Simulation summary

[r2SCAN+D3(BJ)-ATM] NaLi₂Nb₃O₆ (Cm) (remark: doubtful: it includes the strain energy of another functional's geometry): energy of mixing from LiNbO2 and NaNbO2 in the R3m structure = 21.99 meV/atom